Computed values

Cs2PtF4Cl2 (space group I4/mmm), -1% uniaxial strain along [001] by r2SCAN meta-GGA → lowest ω_opt(Γ) (< 0 if imaginary) 36.55 cm⁻¹, mean electronic dielectric constant ε∞ 2.720, isotropically averaged refractive index n(λ → ∞) 1.649, refractive index difference ne − no 0.170
monoclinic In3AlAs4 (indium aluminum arsenide) (space group Pm), cell parameters taken from In3AlSb4 by r2SCAN meta-GGA → lowest ω_opt(Γ) (< 0 if imaginary) 51.76 cm⁻¹
tetragonal Hf2La2O5Se2 (space group I4/mmm) by r²SCAN+D3(BJ) → lowest ω_opt(Γ) (< 0 if imaginary) 45.06 cm⁻¹, mean electronic dielectric constant ε∞ 5.234, isotropically averaged refractive index n(λ → ∞) 2.288, refractive index difference ne − no -0.117
tetragonal Lu3GaAlN5 (lutetium gallium aluminum nitride) (space group I4mm), cell parameters taken from Sc3GaAlN5 by r2SCAN meta-GGA → lowest ω_opt(Γ) (< 0 if imaginary) -118.5 cm⁻¹
tetragonal CdRb2F2Br2 (space group I4/mmm) by WC → lowest ω_opt(Γ) (< 0 if imaginary) 41.70 cm⁻¹
cubic MgScIrSn intermetallic (space group F-43m) by PET-OMat-S (machine-learned potential) → lowest ω_opt(Γ) (< 0 if imaginary) 112.7 cm⁻¹, orientation-averaged phonon thermal conductivity at room temperature 3.005 W m⁻¹ K⁻¹, isotopically pure lattice thermal conductivity κ_pure at room temperature, averaged over x, y and z 3.023 W m⁻¹ K⁻¹
trigonal In3BN3P (space group P3m1), +1% (11-20) biaxial strain by MACE-MPA-0 (machine-learned potential) → lowest ω_opt(Γ) (< 0 if imaginary) 47.70 cm⁻¹
triclinic CsSiSe3 (space group P-1) by HSE06 hybrid DFT → lowest ω_opt(Γ) (< 0 if imaginary) 27.67 cm⁻¹
Zr2Ir (space group I4/mcm), +3% shear strain between [100] and [001] by HSE06 hybrid DFT → lowest ω_opt(Γ) (< 0 if imaginary) 86.97 cm⁻¹
tetragonal MoNi intermetallic (space group P4/nmm), cell parameters taken from TaNi by DFT (PBEsol) → lowest ω_opt(Γ) (< 0 if imaginary) -124.4 cm⁻¹
XA-type CoFe2Si, -0.75% (001) biaxial strain by HISS (remark: doubtful: the cells may be in different spin or electronic states, so their differences needn't come from the stated change) → lowest ω_opt(Γ) (< 0 if imaginary) -126.4 cm⁻¹
tetragonal Ti2SnCGe2 (space group I-4m2), cell parameters taken from SnSi2CGe2 by r2SCAN meta-GGA → lowest ω_opt(Γ) (< 0 if imaginary) 14.14 cm⁻¹
orthorhombic Co2Al2PbSi (cobalt aluminum lead silicide) (space group Imma), cell parameters taken from Co2Al2SiGe by MACE-MPA-0 (machine-learned potential) → lowest ω_opt(Γ) (< 0 if imaginary) 90.32 cm⁻¹
chalcopyrite AgAlSe2 (space group I-42d), at 1 GPa by r2SCAN meta-GGA → lowest ω_opt(Γ) (< 0 if imaginary) 24.25 cm⁻¹, mean electronic dielectric constant ε∞ 6.116, isotropically averaged refractive index n(λ → ∞) 2.473 [experiment: AgAlSe2 (chalcopyrite, I-42d) at ambient pressure: refractive index 2.47]
cubic CaYCuZn intermetallic (space group F-43m) by WC → lowest ω_opt(Γ) (< 0 if imaginary) 62.91 cm⁻¹
CsAuMgTe2 (space group Cmme) by HSE06 hybrid DFT → lowest ω_opt(Γ) (< 0 if imaginary) 16.67 cm⁻¹